Simulation summary

fluorosilicate glass (SiOF) with 7% F (modelled as Si36F8O68), reaction Si-O + HF → Si-F + H-O of one molecule with one Si-O bond, at one 1.63 Å bond picked as typical, with the attacked Si bonded to 4 O, and the leaving O to 2 Si at an angle of 130° to the bond by r2SCAN+rVV10 (remark: the glass is a bond-switching model) => ZPE correction to the energy of the unreacted molecule next to the bond (relative to the free gas and bare glass) 0.09 eV, ZPE(TS) − ZPE(free gas) − ZPE(empty glass) 0.01 eV, zero-point contribution to the energy of reaction (referenced to the isolated molecule and pristine glass) 0.12 eV
O-doped rock-salt (Fm3̄m) Al0.83Sc0.17N with 6.25% O on the anion sublattice and 2.08% charge-compensating vacancies on the cation sublattice, stress-free, one quasi-random Al39Sc8N45O3 cell by DFT (PBEsol) (remark: not checked against measurements) => a-axis length 4.129 Å